At the r2SCAN+rVV10 level, a free-standing (101) film of 8 cation layers cut from polar orthorhombic (Pca21) ZrO2 (polar axis c, at -3% biaxial strain, with 1 × (OH⁻ added on the positive face and H⁺ added on the negative face) per 35 Å² cell) (remark: not checked against measurements) shows an in-plane stress along the cell's 4.91 Å edge (of the equally strained bulk crystal, positive if tensile) of -12.82 GPa, an in-plane stress perpendicular to the cell's 4.91 Å edge (of the equally strained bulk crystal, positive if tensile) of -12.34 GPa, an in-plane shear stress magnitude along the cell's 4.91 Å edge (of the equally strained bulk crystal) of 0.06 GPa, a surface stress along the cell's 4.91 Å edge (positive if tensile) of 1.82 N/m, a surface stress perpendicular to the cell's 4.91 Å edge (positive if tensile) of 5.19 N/m and a magnitude of the shear surface stress along the cell's 4.91 Å edge of 1.24 N/m.